DFT results

r2SCAN+rVV10 gives P4132 Ta3Al2C(100) on Fm-3m KI(100) a shortest nearest-neighbor distance across the interface of 2.88 Å and an interface dipole potential step ΔV of 1.64 eV.
r2SCAN+rVV10 predicts that a film of Co2Si(100) on CaTe(100) has a shortest nearest-neighbor distance across the interface of 2.53 Å and an interface dipole potential step ΔV of 0.803 eV.
r2SCAN+rVV10 predicts that a film of YAlO3(100) on cubic C(110), lattice match 2 has a shortest nearest-neighbor distance across the interface of 1.41 Å.
r2SCAN+rVV10 gives a film of HfH2(101) on AlN(11-20) a shortest nearest-neighbor distance across the interface of 2.10 Å and an interface dipole potential step ΔV of 0.176 eV.
r2SCAN+rVV10 predicts that a film of HfN(100) on AlGaN2(010) [wurtzite (10-10)] has a shortest nearest-neighbor distance across the interface of 2.08 Å and an interface dipole potential step ΔV of -2.38 eV.
r2SCAN+rVV10 predicts that a film of TiSb2(112) on AlN(0001)A, lattice match 3 has a shortest nearest-neighbor distance across the interface of 1.83 Å and an interface dipole potential step ΔV of 0.00564 eV.
r2SCAN+rVV10 gives a film of Os(10-11) on 4H SiC(11-20) a shortest nearest-neighbor distance across the interface of 2.07 Å and an interface dipole potential step ΔV of 0.0466 eV.
r2SCAN+rVV10 gives P-3m1 ZrTe2(0001) on Fm-3m MgO(100) a shortest nearest-neighbor distance across the interface of 3.31 Å and an interface dipole potential step ΔV of 0.236 eV.
r2SCAN+rVV10 gives a film of LaZn(100) on CdGeAs2(100) a shortest nearest-neighbor distance across the interface of 2.41 Å and an interface dipole potential step ΔV of -0.986 eV.
r2SCAN+rVV10 gives a film of Bi(01-12) on CaSe(100) a shortest nearest-neighbor distance across the interface of 3.51 Å and an interface dipole potential step ΔV of 0.439 eV.
r2SCAN+rVV10 gives a film of Cr(100) on rhombohedral GeTe(11-20) a shortest nearest-neighbor distance across the interface of 2.47 Å and an interface dipole potential step ΔV of -0.984 eV.
r2SCAN+rVV10 predicts that a film of Ti(0001) on NaBr(100), lattice match 2 has a shortest nearest-neighbor distance across the interface of 2.83 Å and an interface dipole potential step ΔV of 2.62 eV.
r2SCAN+rVV10 gives R-3m LiPb(11-20) on I-43m Pd16S7(110) a shortest nearest-neighbor distance across the interface of 2.30 Å.
r2SCAN+rVV10 gives Pm-3n V3Sn(100) on F-43m BN(100), fit 2 a shortest nearest-neighbor distance across the interface of 2.03 Å.
r2SCAN+rVV10 gives a film of ZrAl3(001) on ZnGa2O4(100) a shortest nearest-neighbor distance across the interface of 1.83 Å and an interface dipole potential step ΔV of -0.907 eV.
r2SCAN+rVV10 predicts that a film of Nb2AlC(0001) on GaF3(0001), lattice match 2 has a shortest nearest-neighbor distance across the interface of 2.08 Å and an interface dipole potential step ΔV of -2.09 eV.
r2SCAN+rVV10 predicts that Fd-3m Si(111) on R-3m RbHoO2(0001), fit 2 has a shortest nearest-neighbor distance across the interface of 3.86 Å.
r2SCAN+rVV10 predicts that a film of CaF2(111) on cubic GaN(111)A, lattice match 2 has a shortest nearest-neighbor distance across the interface of 1.94 Å.
r2SCAN+rVV10 predicts that a film of Co2FeAl(100) on LaSF(001) has a shortest nearest-neighbor distance across the interface of 2.32 Å and an interface dipole potential step ΔV of -0.376 eV.
r2SCAN+rVV10 predicts that a film of Sc2C(0001) on CaO(100) has a shortest nearest-neighbor distance across the interface of 2.30 Å and an interface dipole potential step ΔV of 3.49 eV.
r2SCAN+rVV10 predicts that P42/mnm IrO2(101) on P63mc MgTe(10-10) has a shortest nearest-neighbor distance across the interface of 1.94 Å and an interface dipole potential step ΔV of -0.199 eV.
r2SCAN+rVV10 gives a film of HoTl(110) on TiO2(101) [I4_1/amd] a shortest nearest-neighbor distance across the interface of 2.07 Å and an interface dipole potential step ΔV of -1.22 eV.
r2SCAN+rVV10 gives P63/mmc TaS2(0001) on P63mc CdS(10-10) a shortest nearest-neighbor distance across the interface of 2.88 Å and an interface dipole potential step ΔV of -0.0410 eV.
r2SCAN+rVV10 predicts that a film of AuSn(10-11) on KCl(100) has a shortest nearest-neighbor distance across the interface of 2.72 Å and an interface dipole potential step ΔV of 1.05 eV.
r2SCAN+rVV10 predicts that F-43m ZnS(110) on Cmc21 SrBi2Ta2O9(100), fit 2 has a shortest nearest-neighbor distance across the interface of 2.06 Å.
r2SCAN+rVV10 predicts that a film of Al(111) on Cs2ZrCl6(111) has a shortest nearest-neighbor distance across the interface of 3.54 Å and an interface dipole potential step ΔV of 0.378 eV.
r2SCAN+rVV10 gives a film of Ag2F(10-10) on InN(11-20) a shortest nearest-neighbor distance across the interface of 2.11 Å and an interface dipole potential step ΔV of -0.126 eV.
r2SCAN+rVV10 gives Fm-3m Ni(111) on Fm-3m CdF2(111) a shortest nearest-neighbor distance across the interface of 2.08 Å and an interface dipole potential step ΔV of -0.152 eV.
r2SCAN+rVV10 predicts that a film of TiRu(110) on LiO(11-20) has a shortest nearest-neighbor distance across the interface of 1.91 Å and an interface dipole potential step ΔV of 1.53 eV.
r2SCAN+rVV10 gives a film of bcc W(111) on BaF2(111) a shortest nearest-neighbor distance across the interface of 2.12 Å and an interface dipole potential step ΔV of 2.23 eV.
r2SCAN+rVV10 predicts that a film of Sb(0001) on MoO3(100) has a shortest nearest-neighbor distance across the interface of 2.99 Å and an interface dipole potential step ΔV of -2.04 eV.
r2SCAN+rVV10 gives P63/mmc AuSn(0001) on Fm-3m CdF2(111) a shortest nearest-neighbor distance across the interface of 2.44 Å and an interface dipole potential step ΔV of -0.227 eV.